First-principles data

Calculations on a shorted Zn0.67Mg0.33O thin-film capacitor (wurtzite structure, (0001) orientation) with TiB2(0001) electrodes terminated by boron (8 cation planes thick, ordered alloy with zigzag chains of the rarer cation, AlB2-type TiB2 strained to fit the film, abrupt single-domain model) with PBEsol on r2SCAN+rVV10 geometries (remark: the same calculation in r2SCAN+rVV10 missed its lab check; the electrode is strained by up to 7.3%; an electrode reconstructed; carriers spilled into the film in r2SCAN+rVV10, so barriers and fields reflect a pinned band edge, not the interface; includes any change in the interface's bonding) yield a change in electron Schottky barrier height on polarization reversal (P away from minus toward the electrode) of -2.07 eV.
Calculations on the Mo/o-Hf0.5Zr0.5O2/Mo stack in short circuit ((001)-oriented Pca2_1 film, (110)-oriented metal) (8 cation planes thick, ordered alloy, bcc Mo strained to fit the film, abrupt single-domain model, polarization counted from cubic fluorite, with Ti in place of all the outermost cations at its top interface, at the top electrode) with r2SCAN+rVV10 (remark: this method missed its lab check; includes any change in the interface's bonding) yield a change in electron Schottky barrier height on polarization reversal (P away from minus toward the electrode) of -0.99 eV and a screening length λ_eff of -0.074 angstrom.
With r2SCAN+rVV10, we obtain for a polar Pca2_1 Hf0.5Zr0.5O2(001) slab between the Ti faces of two TiN(111) electrodes shorted together (8 cation planes thick, ordered alloy, rock-salt TiN strained to fit the film, single domain, polarization counted from cubic fluorite, with Ge in place of all the outermost cations at its top interface, at the top electrode) (remark: this method missed its lab check; an interface reacted; includes any change in the interface's bonding) a change in electron Schottky barrier height on polarization reversal (P away from minus toward the electrode) of 0.63 eV and a screening length λ_eff of 0.062 angstrom.
Calculations on a shorted capacitor of polar (Pca21) ZrO2 (001) between Mo(110) electrodes (8 cation planes thick, bcc Mo strained to fit the film, abrupt single-domain model, polarization counted from cubic fluorite, with 1/2 O added and 1/2 H added for each outermost cation at its top interface, at the top electrode) with LDA on r2SCAN+rVV10 geometries (remark: the same calculation in r2SCAN+rVV10 missed its lab check; includes any change in the interface's bonding) yield a change in electron Schottky barrier height on polarization reversal (P away from minus toward the electrode) of -0.10 eV.
With RPBE on r2SCAN+rVV10 geometries, we obtain for a Pca2_1 HfO2(001) ferroelectric capacitor with Si-terminated CoSi2(001) electrodes under short-circuit boundary conditions (8 cation planes thick, fluorite-type CoSi2 strained to fit the film, abrupt single-domain model, polarization counted from cubic fluorite) (remark: the same calculation in r2SCAN+rVV10 missed its lab check; the electrode is strained by up to 5.6%; includes any change in the interface's bonding) a change in electron Schottky barrier height on polarization reversal (P away from minus toward the electrode) of 0.02 eV.
With RPBE on r2SCAN+rVV10 geometries, we obtain for a Pca2_1 Hf0.5Zr0.5O2(001) ferroelectric capacitor with Si-terminated WSi2(001) electrodes under short-circuit boundary conditions (8 cation planes thick, ordered alloy, tetragonal WSi2 strained to fit the film, abrupt single-domain model, polarization counted from cubic fluorite) (remark: the same calculation in r2SCAN+rVV10 missed its lab check; includes any change in the interface's bonding) a change in electron Schottky barrier height on polarization reversal (P away from minus toward the electrode) of -0.88 eV.
With PBEsol on r2SCAN+rVV10 geometries, we obtain for the W/o-Hf0.5Zr0.5O2/W stack in short circuit ((001)-oriented Pca2_1 film, (110)-oriented metal) (8 cation planes thick, ordered alloy, bcc W strained to fit the film, single domain, polarization counted from cubic fluorite, with Ge in place of all the outermost cations at its top interface, at the bottom electrode) (remark: the same calculation in r2SCAN+rVV10 missed its lab check; an interface reacted; includes any change in the interface's bonding) a change in electron Schottky barrier height on polarization reversal (P away from minus toward the electrode) of -0.52 eV.
With LDA on r2SCAN+rVV10 geometries, we obtain for a shorted capacitor of wurtzite Ga0.67Sc0.33N (0001) between Rh-ended RhAl(001) electrodes (8 cation planes thick, ordered alloy with zigzag chains of the rarer cation, CsCl-type RhAl strained to fit the film, abrupt single-domain model) (remark: the same calculation in r2SCAN+rVV10 missed its lab check; includes any change in the interface's bonding) a change in electron Schottky barrier height on polarization reversal (P away from minus toward the electrode) of 0.46 eV.
Calculations on a shorted capacitor of polar (Pca21) Hf0.5Zr0.5O2 (001) between O-ended RuO2(100) electrodes (8 cation planes thick, ordered alloy, rutile RuO2 strained to fit the film, abrupt single-domain model, polarization counted from cubic fluorite, with 1/2 O added for each outermost cation at its top interface, at the bottom electrode) with PBEsol on r2SCAN+rVV10 geometries (remark: the same calculation in r2SCAN+rVV10 missed its lab check; sensitive to spin; includes any change in the interface's bonding) yield a change in electron Schottky barrier height on polarization reversal (P away from minus toward the electrode) of 1.26 eV.
Calculations on the W/o-HfO2/W stack in short circuit ((001)-oriented Pca2_1 film, (110)-oriented metal) (8 cation planes thick, bcc W strained to fit the film, abrupt single-domain model, polarization counted from cubic fluorite, with 1/2 O added and 1/2 H added for each outermost cation at its top interface, at the bottom electrode) with PBEsol on r2SCAN+rVV10 geometries (remark: the same calculation in r2SCAN+rVV10 missed its lab check; includes any change in the interface's bonding) yield a change in electron Schottky barrier height on polarization reversal (P away from minus toward the electrode) of -0.50 eV.
Calculations on a polar Pca2_1 HfO2(001) slab between the Ti faces of two TiB2(0001) electrodes shorted together (8 cation planes thick, AlB2-type TiB2 strained to fit the film, abrupt single-domain model, polarization counted from cubic fluorite) with spin-polarized r2SCAN+rVV10 on geometries relaxed without spin (remark: the same calculation in r2SCAN+rVV10 missed its lab check; includes any change in the interface's bonding) yield a change in electron Schottky barrier height on polarization reversal (P away from minus toward the electrode) of 0.43 eV.
Calculations on a shorted parallel-plate capacitor made of (0001)-oriented WZ Al0.67Sc0.33N and (111)-oriented, titanium-terminated TiN electrodes (8 cation planes thick, ordered alloy with zigzag chains of the rarer cation, rock-salt TiN strained to fit the film, single domain, with 1/3 O added for each outermost cation at its top interface, at the top electrode) with PBEsol on r2SCAN+rVV10 geometries (remark: the same calculation in r2SCAN+rVV10 missed its lab check; the electrode is strained by up to 5.6%; an interface reacted; sensitive to spin; carriers spilled into the film in r2SCAN+rVV10, so barriers and fields reflect a pinned band edge, not the interface; includes any change in the interface's bonding) yield a change in electron Schottky barrier height on polarization reversal (P away from minus toward the electrode) of -1.59 eV.
Calculations on a polar Pca2_1 Hf0.5Zr0.5O2(001) slab between the V faces of two VN(111) electrodes shorted together (8 cation planes thick, ordered alloy, rock-salt VN strained to fit the film, abrupt single-domain model, polarization counted from cubic fluorite) with LDA on r2SCAN+rVV10 geometries (remark: the same calculation in r2SCAN+rVV10 missed its lab check; includes any change in the interface's bonding) yield a change in electron Schottky barrier height on polarization reversal (P away from minus toward the electrode) of -0.48 eV.
Calculations on a polar Pca2_1 Hf0.5Zr0.5O2(001) slab between the O faces of two IrO2(100) electrodes shorted together (8 cation planes thick, ordered alloy, rutile IrO2 strained to fit the film, abrupt single-domain model, polarization counted from cubic fluorite, with 1/2 O removed for each outermost cation at its top interface, at the bottom electrode) with PBEsol on r2SCAN+rVV10 geometries (remark: the same calculation in r2SCAN+rVV10 missed its lab check; an electrode reconstructed; includes any change in the interface's bonding) yield a change in electron Schottky barrier height on polarization reversal (P away from minus toward the electrode) of 2.04 eV.
With r2SCAN+rVV10, we obtain for a (001)-oriented tetragonal PbZr0.5Ti0.5O3 film (P4mm) sandwiched between shorted oxygen-terminated IrO2(101) electrodes (11 cation planes thick, ending in PbO, ordered alloy, rutile IrO2 strained to fit the film, single domain) (remark: this method missed its lab check; the electrode is strained by up to 5.9%; an interface reacted; includes any change in the interface's bonding) a change in electron Schottky barrier height on polarization reversal (P away from minus toward the electrode) of 0.47 eV and a screening length λ_eff of 0.026 angstrom.
With TASK on r2SCAN+rVV10 geometries, we obtain for an MFM capacitor at 0 V (ferroelectric: Pca21 Hf0.5Zr0.5O2 (111), both electrodes: Pt (111)) (6 cation planes thick, ordered alloy, fcc Pt strained to fit the film, abrupt single-domain model, polarization counted from cubic fluorite, with W in place of all the outermost cations and 1 O added for each outermost cation at its top interface, at the bottom electrode) (remark: the same calculation in r2SCAN+rVV10 missed its lab check; an electrode reconstructed; sensitive to spin; includes any change in the interface's bonding) a change in electron Schottky barrier height on polarization reversal (P away from minus toward the electrode) of -0.04 eV.
With PBEsol on r2SCAN+rVV10 geometries, we obtain for a shorted capacitor of wurtzite Al0.67Sc0.33N (0001) on Pt(111) and under W-ended WN(0001) (8 cation planes thick, ordered alloy with zigzag chains of the rarer cation, fcc Pt and NiAs-type WN strained to fit the film, abrupt single-domain model, at the bottom electrode) (remark: the same calculation in r2SCAN+rVV10 missed its lab check; includes any change in the interface's bonding) a change in electron Schottky barrier height on polarization reversal (P away from minus toward the electrode) of -0.41 eV.
With RPBE on r2SCAN+rVV10 geometries, we obtain for ferroelectric t-PbZr0.5Ti0.5O3(001) (P4mm) between (001)-oriented chromium plates with no voltage across them (16 cation planes thick, ending in (Zr,Ti)O2 below and PbO above, ordered alloy, bcc Cr strained to fit the film, abrupt single-domain model, at the top electrode) (remark: the same calculation in r2SCAN+rVV10 missed its lab check; sensitive to spin; a band edge may be pinned at the Fermi level; carriers spilled into the film in r2SCAN+rVV10, so barriers and fields reflect a pinned band edge, not the interface; electrons in the film probably pin an interface's barrier; includes any change in the interface's bonding) a change in electron Schottky barrier height on polarization reversal (P away from minus toward the electrode) of -0.09 eV.
With PBEsol with a finer k-mesh on r2SCAN+rVV10 geometries, we obtain for the Ru/o-HfO2/Ru stack in short circuit ((111)-oriented Pca2_1 film, (0001)-oriented metal) (6 cation planes thick, hcp Ru strained to fit the film, abrupt single-domain model, polarization counted from cubic fluorite, with 1/2 O added and 1/2 H added for each outermost cation at its top interface, at the bottom electrode) (remark: the same calculation in r2SCAN+rVV10 missed its lab check; includes any change in the interface's bonding) a change in electron Schottky barrier height on polarization reversal (P away from minus toward the electrode) of -0.16 eV.
Calculations on a shorted capacitor of polar (Pca21) Hf0.5Zr0.5O2 (001) between Pd(111) electrodes (8 cation planes thick, ordered alloy, fcc Pd strained to fit the film, abrupt single-domain model, polarization counted from cubic fluorite) with LDA on r2SCAN+rVV10 geometries (remark: the same calculation in r2SCAN+rVV10 missed its lab check; the electrode is strained by up to 5.4%; includes any change in the interface's bonding) yield a change in electron Schottky barrier height on polarization reversal (P away from minus toward the electrode) of -0.62 eV.
Calculations on a polar Pca2_1 Hf0.5Zr0.5O2(001) slab between the W faces of two WN(0001) electrodes shorted together (8 cation planes thick, ordered alloy, NiAs-type WN strained to fit the film, abrupt single-domain model, polarization counted from cubic fluorite) with PBEsol on r2SCAN+rVV10 geometries (remark: the same calculation in r2SCAN+rVV10 missed its lab check; the electrode is strained by up to 7.2%; sensitive to spin; includes any change in the interface's bonding) yield a change in electron Schottky barrier height on polarization reversal (P away from minus toward the electrode) of -0.15 eV.
With TASK on r2SCAN+rVV10 geometries, we obtain for a short-circuited capacitor of wurtzite Al0.67Sc0.33N (0001) between a Mo(110) bottom electrode and a W(110) top electrode (8 cation planes thick, ordered alloy with zigzag chains of the rarer cation, bcc Mo and bcc W strained to fit the film, abrupt single-domain model, at the top electrode) (remark: the same calculation in r2SCAN+rVV10 missed its lab check; includes any change in the interface's bonding) a change in electron Schottky barrier height on polarization reversal (P away from minus toward the electrode) of -0.59 eV.
Calculations on a shorted capacitor of polar (Pca21) Hf0.5Zr0.5O2 (001) between Si-ended CoSi2(001) electrodes (10 cation planes thick, ordered alloy, fluorite-type CoSi2 strained to fit the film, abrupt single-domain model, polarization counted from cubic fluorite) with PBEsol with a finer k-mesh on r2SCAN+rVV10 geometries (remark: the same calculation in r2SCAN+rVV10 missed its lab check; the electrode is strained by up to 5.1%; includes any change in the interface's bonding) yield a change in electron Schottky barrier height on polarization reversal (P away from minus toward the electrode) of -0.04 eV.
Calculations on a Pca2_1 Hf0.5Zr0.5O2(001) ferroelectric capacitor with RuAl(110) top and bottom electrodes in short circuit (8 cation planes thick, ordered alloy, CsCl-type RuAl strained to fit the film, abrupt single-domain model, polarization counted from cubic fluorite, with 1 O removed for each outermost cation at its top interface, at the top electrode) with TASK on r2SCAN+rVV10 geometries (remark: the same calculation in r2SCAN+rVV10 missed its lab check; includes any change in the interface's bonding) yield a change in electron Schottky barrier height on polarization reversal (P away from minus toward the electrode) of 1.38 eV.